Calculated properties

PBEsol predicts that the (0 1 0) face of Sc4GaN5 (Immm) (4.5 Å slab) has a surface formation energy of 1.13 J/m2.
LDA predicts that a (100) film of BaRhPdSb2 (about 9 Å thick (on the ordered crystal's own axes), with Ir for the outermost Rh) has an electronic DOS in a window of about ±0.2 eV centered on the Fermi energy of 0.687 states/eV per atom.